β-Ga2O3 (C2/m) with Zr on 1.67% of the Ga sites (6.3×10²⁰ cm⁻³), periodic array of neutral dopants, site beside 6 O, at the undoped r2SCAN lattice, no spin-orbit coupling by DFT (r2SCAN) (remark: not checked against measurements) => Fermi-surface band velocity as a fraction of the undoped band's, corrected for folding by the dopant superlattice 0.99, unfolded spectral weight at the Fermi level 98 %, relative Zr weight in the band's Fermi-surface states 0.5 %, site-projected band weight at the Fermi surface (replaced atom, before doping) 0.9 %
otherwise unpassivated Si(001)-2×1 surface, loss peak (mostly the Si-H stretch of SiH bonded to Ge and two Si) in the infrared difference spectrum (after less before, reacting groups only, field normal to the surface, 20 cm-1 line width) of the step H* + H* → H2(g) (at the two atoms of one dimer (Si-H and Ge-H)), 2.4 nm² cell by r²SCAN+rVV10 (remark: not checked against measurements; this method's intensities are noisy on Si and Ge, and weak ones by twofold or more; the product may have lower forms) => IR int. loss (normalized per cell, height-matched single line) 15 km/mol
one Zr adatom on free-standing monolayer 1H-MoS2 with a 21.8° pentagon-heptagon tilt boundary containing S-S bonds by rev-vdW-DF2 on r²SCAN+rVV10 geometries (remark: not checked against measurements; a trap on the path costs more to leave; leaving the opening costs more; this method shows no barrier at that structure) => energy barrier for passing through the monolayer from the landing site -0.01 eV
OH-terminated amorphous HfO2 (6.7 OH nm⁻²), reaction O-H* + Hf(OtBu)4 → O-Hf(OtBu)3* + tBuOH (Hf(OtBu)4 = tetrakis(tert-butoxo)hafnium) at a full inhibitor layer of (dimethylamino)trimethylsilane (bound by SiMe3(NMe2) + H* → SiC3H9* + C2H7N; 2.5 per nm²), 1.19 nm² cell, gas at 10 Pa by transition-state theory on optB88-vdW//r²SCAN+rVV10 (remark: not checked against measurements; a surface atom is drawn up, over an unknown barrier; crowded by its periodic images; from a constrained structure, not a true saddle; one patch of a glass that a learned potential made; the top may be a constrained point on the way into the layer; with estimated vibrations) => lg(r_net / s⁻¹) per site, competing pathways excluded, T = 150 °C -7.4, lg(r_net / s⁻¹) per site, competing pathways excluded, T = 250 °C -7.6, lg(r_net / s⁻¹) per site, competing pathways excluded, T = 350 °C -7.7
MFM capacitor at V = 0 (film: Pca21 Hf0.5Zr0.5O2 (001), both electrodes: ZrB2 (0001) with B termination), 8 cation planes thick, ordered alloy, AlB2-type ZrB2 strained to fit the film, abrupt single-domain model, polarization counted from cubic fluorite, at the interface that the polarization points away from by r²SCAN+rVV10 (remark: not checked against measurements) => film–electrode spacing, measured from the outermost cations to the first electrode plane 2.44 Å, electrode rumpling (first atomic layer) 0.43 Å, areal Bader charge density of the nearer half of the electrode 5.06 e/nm², average Bader charge per O atom in the film's outermost O layer -1.57 e, maximum protrusion of film oxygen beyond the film's outermost cations 1.37 Å
pristine TiN(100), C atom (bonded to 3 H and N; one of 6 alike) of intact adsorbed HfCp(NMe2)3, coverage 0.86 per nm² by r²SCAN ΔSCF on r²SCAN+rVV10 geometries (remark: not checked against measurements) => initial-state part of the C 1s shift (relative to C bonded to 3 H and N in gaseous HfCp(NMe2)3, after adding the adsorbate-free surface's work function) 0.39 eV
reaction Ir(CO)(NH3)(g) + e⁻ → Ir(CO)⁺(g) + NH3(g) + 2e⁻ by ωB97M-V//ωB97X-D3(BJ) (remark: not checked against measurements) => thermochemical onset at 0 K 10.17 eV
H inserted interstitially at a Σ3 symmetric tilt grain boundary in BCC Mo (boundary plane (111), tilt axis [1-10]), one H atom per 0.17 nm² of boundary, pulled along its normal at 0 K with the lateral lattice held, 30-site bicrystal 4.5 Å across at its narrowest with boundaries 14 Å apart by RPBE (remark: not checked against measurements; usually a few % past an instability) => highest normal stress reached in ideal tensile deformation 29.8 GPa